Compound; System; Method; Isotropic ⁴⁷Ti hyperfine coupling a [MHz]; Axial ⁴⁷Ti hyperfine coupling b (A∥ = a + 2b) [MHz]; Quadrupole coupling eQVzz/h of ⁴⁷Ti [MHz]; Net spin on the atom (in its Voronoi cell) [electrons]
anatase TiO₂; Ge_Ti center, charge +1, spin 1/2, about Cs symmetry, nucleus: Ti with 6 O at 1.87 to 2.30 Å, 2.3 Å from the atom with the most spin; DD-PBE0 on HSE06 geometries; 1.43; 0.02; 26.1; -0.009